Computed values

ordered Ga0.6Al0.4P0.2Sb0.8 (1 0 0) (Imm2) (4.2 Å film) was studied in DFT-PBEsol, where its E_vac − E_VBM equals 4.84 eV.